Calculated properties

Calculations on LiAlSn2O6 (Pmm2) with DFT-PBE yield a formation energy from the elements of -1.74 eV per atom.
Calculations on ordered Cd0.5Zn0.5SnO3 (R3) (ordered R3 structure with 54% unlike-atom pairs) with r²SCAN+rVV10 yield a formation energy from the elements of -1.70 eV per atom.